Computed values

Calculations on subsurface interstitial C under the Ti(0001) surface (1.9 C atoms/nm², most stable site 2.15 to 4.3 Å deep) with rev-vdW-DF2 (remark: magnetic, but relaxed without spin) yield a frozen-host frequency of the lowest-lying of the three vibrational modes of the carbon atom of 550 cm^-1, a median of the three carbon vibration frequencies in the rigid-lattice approximation of 555 cm^-1 and a ν_max(C) (highest of 3 modes, fixed host) of 596 cm^-1.